First-principles data

| Formula | Space group | Case | Method | Remark | Defect formation enthalpy ΔHf [eV] |
|---|---|---|---|---|---|
| BiGaSe3 | P-1 | neutral Se vacancy (next to 3 Bi), 30-atom cell, from the pure elements | DFT-LDA | doubtful: it includes the strain energy of another functional's geometry | 1.1 |
| NbMo2Pt | P42/mmc | neutral Mo-on-Pt antisite, 32-atom cell, from the pure elements | hybrid DFT (HSE06) | doubtful: it includes the strain energy of another functional's geometry | 0.7 |
| Hf₂PtS₃Se₃ | - | neutral vacancy on the sulfur sublattice (V_S) (site 2 of 3) in a sheet, 27-atom cell, from the pure elements | r2SCAN+SOC | doubtful: it includes the strain energy of another functional's geometry | 2.0 |
| Cd₂Hg₃STe₄ | Cm | neutral cadmium on the mercury site (Cd_Hg) (site 2 of 3), 30-atom cell, from the pure elements | r2SCAN+D3(BJ)-ATM | - | -0.7 |